DFT results

PBEsol ΔSCF on r2SCAN+rVV10 geometries gives an O atom (in MoO2; bonded to Mo, and to 2 Al of the surface; one of 2 alike) of the adsorbed product of the step MoO2Cl* → MoO2* + Cl* (earlier: MoO2Cl2 dissociates at its bond to Cl) on clean Al(111) (coverage 0.91 per nm²) (remark: its lab check passed, but had no case like this; the product may have lower forms) a BE(O 1s) relative to the Fermi edge with single-line experimental calibration of 530.35 eV.